Compound  Symmetry  Method  Calculated bandgap energy [eV]
K₂SbO₂(PO₄)  Pnma  HSE06  4.7